compound  space group  method  result
omeiite (OsAs2)  -  r2SCAN+rVV10  magnetic moment per atom 0.0 Bohr magnetons per atom
monoclinic Nb3MoO8  No. 8  r2SCAN+U+rVV10  density 5.05 g/cm³; ΔE vs. competing phases 120 meV atom⁻¹
LuCuTe2  P3m1  r2SCAN+rVV10  average volume per atom 27 Å3/atom
monoclinic Sr7Mg16MnP16  No. 8  r2SCANh  average volume per atom 23 Å3/atom